{"formula": "SrYIr4", "sg": "F-43m", "case": "Na substituting for Sr, 1 in 4", "xc": "optPBE-vdW", "substitutional energy [eV]": 0.9}
{"formula": "Ga5P2As2Sb", "sg": "C2, No. 5", "case": "In dopant on a Ga site (In_Ga) (next to 2 As and 2 P), 1 of 15 replaced", "xc": "LDA", "remark": "doubtful: it includes the strain energy of another functional's geometry", "substitutional energy [eV]": 0.3}